Crystal; Case; Functional; Remark; Result
gas-phase reaction Ir(iPr-amd)(chd) + NH3 → Ir(NH2)(chd) + HiPr-amd; chd: 1,3-cyclohexadiene, iPr-amd: N,N'-diisopropylacetamidinato; transition-state theory on ωB97M(2)//ωB97M-V; "not checked against measurements; the saddle lies below the separated products; the barrier from the reactants' complex may be much higher"; "log10(k_obs/s⁻¹) under pseudo-first-order conditions, 100 Pa co-reactant, 200 °C -2.8; log10(k_obs/s⁻¹) under pseudo-first-order conditions, 100 Pa co-reactant, 300 °C -1.1; log10(k_obs/s⁻¹) under pseudo-first-order conditions, 100 Pa co-reactant, 400 °C -0.7"
gas-phase reaction Ga(iPr-amd)3 + H2O → Ga(OH)(iPr-amd)2 + HiPr-amd; iPr-amd: N,N'-diisopropylacetamidinato; transition-state theory on ωB97M(2)//PBE0-D3(BJ); "not checked against measurements; the barrier from the reactants' complex may be much higher"; "log10(k_obs/s⁻¹) under pseudo-first-order conditions, 100 Pa co-reactant, 200 °C -2.0; log10(k_obs/s⁻¹) under pseudo-first-order conditions, 100 Pa co-reactant, 300 °C -1.3; log10(k_obs/s⁻¹) under pseudo-first-order conditions, 100 Pa co-reactant, 400 °C -0.8"
gas-phase reaction Sr(Me-amd)2 + H2O → Sr(OH)(Me-amd) + HMe-amd; Me-amd: N,N'-dimethylacetamidinato; transition-state theory on r²SCAN-D4//PBE0-D3(BJ); "not checked against measurements; the saddle lies below the separated products; the reactants first form a complex; the barrier from the reactants' complex may be much higher; at the collision or kT/h limit"; log10(k_obs/s⁻¹) under pseudo-first-order conditions, 100 Pa co-reactant, 400 °C 6.9
gas-phase reaction Ga(Me-amd)3 + H2O → Ga(OH)(Me-amd)2 + HMe-amd; Me-amd: N,N'-dimethylacetamidinato; transition-state theory on r²SCAN-D4//PBE0-D3(BJ); "not checked against measurements; the saddle lies below the separated products; the reactants first form a complex; the barrier from the reactants' complex may be much higher"; "log10(k_obs/s⁻¹) under pseudo-first-order conditions, 100 Pa co-reactant, 200 °C 6.6; log10(k_obs/s⁻¹) under pseudo-first-order conditions, 100 Pa co-reactant, 300 °C 5.6; log10(k_obs/s⁻¹) under pseudo-first-order conditions, 100 Pa co-reactant, 400 °C 5.0"
the gas-phase reaction Zr(OtBu)4 + H2O → Zr(OH)(OtBu)3 + tBuOH; -; transition-state theory on ωB97M-V//PBE0-D3(BJ); "not checked against measurements; the saddle lies below the separated products; the reactants first form a complex; the barrier from the reactants' complex may be much higher"; "log10(k_obs/s⁻¹) under pseudo-first-order conditions, 100 Pa co-reactant, 200 °C 1.2; log10(k_obs/s⁻¹) under pseudo-first-order conditions, 100 Pa co-reactant, 300 °C 1.0; log10(k_obs/s⁻¹) under pseudo-first-order conditions, 100 Pa co-reactant, 400 °C 0.9"
gas-phase reaction Cu(Me-amd)2 + H2O → Cu(OH)(Me-amd) + HMe-amd; Me-amd: N,N'-dimethylacetamidinato; transition-state theory on ωB97M(2)//PBE0-D3(BJ); "not checked against measurements; the saddle lies below the separated products; the reactants first form a complex; the barrier from the reactants' complex may be much higher"; "log10(k_obs/s⁻¹) under pseudo-first-order conditions, 100 Pa co-reactant, 200 °C 2.1; log10(k_obs/s⁻¹) under pseudo-first-order conditions, 100 Pa co-reactant, 300 °C 2.2; log10(k_obs/s⁻¹) under pseudo-first-order conditions, 100 Pa co-reactant, 400 °C 2.3"